Calculated properties

compound	space group	theory	remark	ΔE_f [eV atom⁻¹]
Zr2PtS3Se3	P3m1	GGA-PBEsol	doubtful: it includes the strain energy of another functional's geometry	-1.11
CsPbGaCl6	P312	r2SCAN+SOC	-	-1.51
trigonal AlSiS3	P-31m, #162	LDA	-	-0.93
tetragonal SnPbTi2O6	P4mm, #99	MACE-MPA-0+D3(BJ) (machine-learned potential)	-	-2.51
Pt3TeSSe4	Cm	rVV10	-	-0.35
tetragonal YIn4P5	I-4m2, #119	PET-OMat-S (machine-learned potential)	-	-0.38
orthorhombic Ag2SiTe3	Cmc2_1, #36	LDA	-	0.00
tetragonal Ti4P5	I4/m, #87	PET-OMat-S (machine-learned potential)	-	-0.94
trigonal La2PdAl6	P-3m1, #164	OFR2	-	-0.55
orthorhombic LuInO3	Imma, #74	GGA-PBEsol	-	-2.50
rhombohedral CaLa2ZrO6	R-3, #148	HSE	doubtful: it includes the strain energy of another functional's geometry	-3.50
tetragonal CsLi2F3	I4/mmm, #139	r²SCAN	-	-3.05
tetragonal CaSiAs2	I-42d, #122	AM05	-	-0.55
Ti2CoGe	F-43m	GGA-PBEsol	-	-0.31
MoFe2InN	P4/mmm	GGA-PBEsol	-	-0.14
VWCN	Amm2	GGA-PBEsol	-	-0.69